| crystal | symmetry | lab value | theory | magnetization M [μ_B/atom] |
|---|---|---|---|---|
| K2PuF6 | Immm | - | r²SCAN+U | 0.44 |
| Cu6AmO8Cl | Fm-3m | - | r2SCAN meta-GGA | 0.38 |
| Co2Pd2Pt5 | P-1 | - | r2SCAN meta-GGA | 0.76 |
| SrFeRuO6 | P312 | - | r²SCAN+U | 0.00 |
| CuSc4N3 | P63/mmc | - | r2SCAN meta-GGA | 0.15 |
| Gd5Si4 | Pnma | saturation moment per atom 4.02 μB (orthorhombic) | r2SCAN meta-GGA | 4.22 |
| Ti2CrCo | Fm-3m | - | r2SCAN meta-GGA | 0.60 |
| V4ZnC2Sb | P-6m2 | - | r2SCAN meta-GGA | 0.00 |
| Gd2PtAl4Ge2 | I4/mmm | - | r2SCAN meta-GGA | 0.00 |
| MnCoAs | Pnma | - | r2SCAN meta-GGA | 1.03 |
| GdP7 | P21/c | - | r2SCAN meta-GGA | 0.00 |
| GdHCl2 | P63/mmc | - | r²SCAN+rVV10 | 0.00 |
| NiSe3O9 | Cc | - | r²SCAN+U | 0.00 |
| LaMnPdSi2 | I-4m2 | - | r2SCAN meta-GGA | 0.81 |
| MnInF5 | C2/c | - | r²SCAN+U | 0.00 |
| Zn3MnFe8O16 | P-4m2 | - | r²SCAN+U | 0.00 |
| Tl3Rh2NpSe6 | C2/m | - | r2SCAN meta-GGA | 0.00 |
| Cs3Cd2PuCl9 | P-3m1 | - | r²SCAN+U | 0.00 |
| Tl2IrF6 | P-3m1 | - | r2SCAN meta-GGA | 0.00 |
| Zr3CrMn8 | P1 | - | r2SCAN meta-GGA | 0.17 |
| GdZrSb | I4/mmm | - | r²SCAN+rVV10 | 2.61 |
| YMg3 | Pm-3m | - | r2SCAN meta-GGA | 0.00 |
| ZnCr2GeO6 | R3 | - | r²SCAN+U | 0.60 |
| A-site-ordered perovskite NaCu3V4O12 | - | - | r2SCAN meta-GGA | 0.00 |
| Y2ScNi9 | R-3m | - | r2SCAN meta-GGA | 0.17 |
| MnFe | P-3m1 | - | r2SCAN meta-GGA | 0.00 |
| CrCl2F4 | C2/m | - | r²SCAN+rVV10 | 0.35 |
| Ba12SrAu6 | Im-3 | - | r2SCAN meta-GGA | 0.04 |
| CsIrO4 | I41/a | - | r2SCAN meta-GGA | 0.00 |
| Sr5Bi3O | I4/mcm | - | r²SCAN+rVV10 | 0.00 |
| Y5Ag2In4 | Pbam | - | r2SCAN meta-GGA | 0.02 |
| MnScWO6 | P42nm | - | r²SCAN+U | 0.00 |